Computed values

CuAu-ordered copper indium sulfide, pressurized to 2 GPa by DFT (PBEsol) → Hill shear modulus 25.54 GPa, E_VRH 69.68 GPa, elastic stiffness c11 132.8 GPa, elastic stiffness c12 50.45 GPa, elastic stiffness c13 74.65 GPa, elastic stiffness c33 105.2 GPa
ordered Sc0.5Al0.5N [R-3m], at the lattice parameters of InAlN2 by DFT (LDA) → B0 174 GPa
SnGeSi2O8 [Immm], -2% uniaxial strain parallel to [100] by LAK → computed bandgap energy 3.6 eV
SnTiSe4, 2D sheet by vdW-DF2 → computed bandgap energy 0.0 eV
SnPbI6 [R3] by PBE+D3(BJ) → V/N 41 Å^3/atom
ordered AlP0.6As0.4 [R3m] by mBJ → hole effective mass (harmonic mean over directions) 0.432 m₀
BiPb [C2/m], +0.5% uniaxial strain parallel to [100] by DFT (PBE) → maximum first-shell Pb–neighbour separation r_max 3.414 Å, average strain perpendicular to the loading direction -0.229 %
TiSi3O8 [R-3m], R-3m atomic arrangement with 50% mixed pairs by rigid-ion Morse (force field) → V/N 18 Å^3/atom
Mn2OS [P21/m], -1.6% biaxial strain in the (100) plane by DFT (PBEsol) → maximum first-shell O–neighbour separation r_max 2.160 Å, ε⊥ (normal to the (100) plane) 1.469 %
Ni2YGe2 [I4/mmm] by vdW-DF-cx → average DOS within approximately ±0.2 eV of the Fermi level 0.660 states/eV per atom
CoCdO2 [P-4m2] by RPBE (remark: not the ground state) → V/N 15 Å^3/atom
tin disulfide [I4/m], -0.75% uniaxial strain parallel to [001] by DFT (LDA) → E(ε) − E(0) 0.397 meV per atom, uniaxial tensile stress (negative in compression) -0.644 GPa